{"formula": "ordered LaYP₀.₅Sb₀.₅Bi", "sg": "P2/m, monoclinic", "case": "under biaxial strain of +1.2% in the (100) plane", "xc": "HSE06", "DOS within ~0.2 eV of EF [states/eV per atom]": 0.088, "elastic strain energy [meV per atom]": 2.785, "mean in-plane stress σ∥ (positive = tensile) [GPa]": 1.157}
{"formula": "ordered Nb₀.₂₅Ta₀.₇₅", "sg": "P4₂/mmc, tetragonal", "xc": "PET-MAD-S 1.6 (machine-learned potential)", "lowest zone-center optical phonon frequency (negative if imaginary) [cm^-1]": 73.26}